- BiIn₂LaSe₄ (space group P2/m): SOGGA average volume per atom 29 Å³ per atom
- AlAgNiTi (space group F4̄3m): r2SCAN meta-GGA average volume per atom 14 Å³ per atom
- PbTi₃ (space group Cmcm): DFT (PBEsol) average volume per atom 18 Å³ per atom
- SnW₃ (space group Pm3̄n): DFT (PBEsol) average volume per atom 17 Å³ per atom
- K₄Mg₄As₂BiSb (space group I4mm): r2SCAN meta-GGA average volume per atom 30 Å³ per atom
- Cu₂Pt₃Al₂ (space group R3m): PET-OMat-S (machine-learned potential) average volume per atom 14 Å³ per atom
- Au₅Mn (space group Pmmn), (100) biaxial strain, ε = -1.2%: DFT (PBEsol) average volume per atom 17 Å³ per atom
- AlAg₆Ti (space group Pmm2): EAM (force field) average volume per atom 17 Å³ per atom
- W₁₃Ta₃ (space group Amm2), P = 10 GPa: EAM (force field) average volume per atom 16 Å³ per atom
- C₁₀H₁₀Cl₂CdN₆O₂ (space group P1̄): r2SCAN+D3(BJ) average volume per atom 11 Å³ per atom
- Cd₄SSe₂Te (space group Amm2), P = 4 GPa: PET-OMAD-S (machine-learned potential) average volume per atom 27 Å³ per atom
- CuOsSc₂ (space group P4/mmm): DFT-LDA average volume per atom 16 Å³ per atom